Computed values

SrSnP(001) slab [P4/nmm] by r²SCAN → surface energy 0.39 J/m2
LaPb [Pmmm] by r²SCAN → formation energy -0.74 eV/atom
SrCa2Sb2 [P-3m1] by r²SCAN+rVV10 → density 3.80 g/cm³, energy above competing phases -13 meV/atom, cohesive energy 3.64 eV/atom
NaLaNi3As3O [P4/nmm] by r²SCAN, from the Fermi surface → mean plasma frequency 3.80 eV
BaCd2 [Imma] by r²SCAN+rVV10 → density 6.47 g/cm³, energy above competing phases -47 meV/atom, cohesive energy 2.00 eV/atom, states at Fermi level 0.56 per eV per atom
Pd3W4Se4S10 [C2] by optB86b-vdW → density 6.61 g/cm³, energy above competing phases 44 meV/atom
BiSCl [P3m1] by r²SCAN+rVV10 with independent particles and r²SCAN+rVV10's gap, at long wavelengths → long-wave birefringence by independent particles 0.286, long-wave refractive index by independent particles 2.72
CsBaBi [P4/nmm], element: Cs by r²SCAN+rVV10, harmonic → frequency of the lowest optical phonon at the zone's centre by r2SCAN with dispersion forces (negative if imaginary) 25 cm⁻¹, highest phonon at Γ without the LO shift by r2SCAN 102 cm⁻¹, lowest phonon among the waves that double the cell (negative if imaginary) by r2SCAN 10 cm⁻¹, most imaginary phonon (negative, or 0 if there is none) by r2SCAN 0 cm⁻¹, top of the phonon spectrum by r2SCAN 113 cm⁻¹, mean phonon frequency by r2SCAN 57 cm⁻¹
ThRuBi [F-43m] by linear response in PBEsol → electron-phonon coupling λ 1.92
KCaICl2 [Cmcm] by r²SCAN+rVV10 → formation energy -2.32 eV/atom
ordered Na2.5Li0.5Bi [Pmm2] by r²SCAN+rVV10 → formation energy -0.47 eV/atom
ScTiAl2 [I4/mmm] by r²SCAN → net magnetic moment 0.42 μB/atom
TlPd2S3 [Pmm2] by HSE06 → computed band gap 0.00 eV
K2MgCl4 [P21] by r²SCAN → largest longitudinal piezoelectric stress coefficient 0.28 C/m², largest transverse coefficient e31,f of a clamped film 0.27 C/m², largest harvesting figure e31,f²/ε 0.9 GPa
KAlGe [P-6m2] by evGW0 → computed band gap 0.78 eV
RbNaSeO3 [P63mc] by derived from HSE06 and from the Bethe-Salpeter equation (on r²SCAN's bands) → photon energy of the lowest singlet exciton, which lies its binding energy below the least direct gap in HSE06 4.00 eV